r2SCAN+rVV10 run on C14H15NO7 (P2_1, #4) finished: nitrogen 2p occupation number per atom = 3.7, centre of gravity of the occupied N 2p states with respect to the top of the valence band = -3.83 eV
DFT-HSE06 run on C10H20N2O2 (P-1, #2) finished: theoretical E_g (direct) = 5.93 eV, bandgap calculated with spin–orbit coupling (SOC) = 5.93 eV
DFT-r2SCAN run on intermetallic Sc4Ni3Ga16 (P4/mmm, #123) finished: real part of the dielectric function at 633 nm = 0.71, absorptive part ε_2 of the complex permittivity for 633 nm light = 30
DFT-r2SCAN run on intermetallic BaSrPd2Zn2 (P-3m1, #164) finished: modulus of elasticity in shear = 19.8 GPa, modulus of elasticity in tension = 52.5 GPa, negative ratio of transverse to axial strain = 0.33, theoretical density = 6.24 g cm⁻³, bulk modulus B = 48.7 GPa, universal anisotropy index A^U = 0.33